formula, functional, energy change in the hop [eV], migration barrier [eV]
"Si hopping along Si⁴⁺-NH(for O)-Si⁴⁺ in amorphous SiO2, model G (across 21: Si-O-Si 130°)", PET-MAD (a learned potential), -0.655, 0.883
"Si⁰ → Si²⁺ → O hop of S in Si(001)/SiO2 interface model B (entry 21, d_Si-Si = 2.35 Å, θ_Si-O-Si = 142°, strain ε = -1.5%, q = +1)", PET-MAD (a learned potential), 2.71, 3.43
"oxygen diffusion step along O–Si(IV)–O in non-crystalline SiO2 with a vacant oxygen site (around site no. 63, where the Si–O–Si angles are 127° and 147°)", PET-MAD (a learned potential), -1.03, 0.993
"H hopping along O-Si⁴⁺-O at a Si(110)/SiO2 interface, model D (around 16: Si-O-Si 129° and 152°)", PET-MAD (a learned potential), 0.758, 0.964
"C migration along O–Si⁴⁺–O at the Si(001)/SiO2 interface (model A, site 32, Si–O–Si angles 167° and 165°)", PET-MAD (a learned potential), 0.464, 2.32
"O hopping along Si³⁺-Ge(for Si³⁺)-O in amorphous SiO2 with an oxygen vacancy (entry 6: Si-Si 2.32 Å, Si-O-Si 155°) at -1.0% strain", PET-MAD (a learned potential), 5.22, 6.74
"Xe jump along the O-Si⁴⁺-O unit at site 21, with Si-O-Si bond angles of 150° and 141°, in model B of the SiO2/Si(001) interface", "r2SCAN (CP2K, relaxed)", -0.858, 5.42
"Si diffusion step along Si⁰–Si³⁺–O in SiO2/Si(001) interface model A (entry 1, d(Si–Si) = 2.39 Å, ∠Si–O–Si = 118°) at strain ε = +3.5%", PET-MAD (a learned potential), 1.58, 1.58
"O hopping along Si⁰-Ge(for Si²⁺)-CH2(for O) at a Si(001)/SiO2 interface, model A (entry 10: Si-Si 2.37 Å, Si-O-Si 138°)", HSE, 1.36, 2.87
"P hopping along Si²⁺-O-Ge(for Si²⁺) at a Si(001)/SiO2 interface, model B (across 7: Si-O-Si 137°)", PET-MAD (a learned potential), -0.669, 0.119
As jump along the O-Si⁴⁺-O unit around site 27 (Si-O-Si bond angles of 156° and 132°) at the Si(001)-SiO2 interface with roughness, PET-MAD (a learned potential), 0.506, 1.31
"Ge hopping along Si⁰-C(for Si¹⁺)-NH(for O) at a Si(110)/SiO2 interface, model A (entry 46: Si-Si 2.36 Å, Si-O-Si 146°) at +1.4% strain", PET-MAD (a learned potential), -1.28, 1.17
"B hopping along Si⁰-C(for Si³⁺)-O at a Si(110)/SiO2 interface, model A (entry 1: Si-Si 2.33 Å, Si-O-Si 125°)", PET-MAD (a learned potential), -1.62, 0.32
"N hopping along O-Si⁴⁺-O at a Si(110)/SiO2 interface, model A (around 19: Si-O-Si 139° and 147°) at +4.4% strain", PET-MAD (a learned potential), -0.786, 0.582
boron diffusion via O-Si⁴⁺-O around site 104 (Si-O-Si bond angles of 141° and 140°) in amorphous SiO2 in the presence of an O vacancy, PET-MAD (a learned potential), 1.32, 2.62
"N diffusion hop along (NH)_O–Si⁴⁺–(NH)_O in Si(110)/SiO2 interface model A at a strain of -1.2% (around site 19, ∠Si–O–Si = 139° and 147°)", PET-MAD (a learned potential), -0.111, 2.07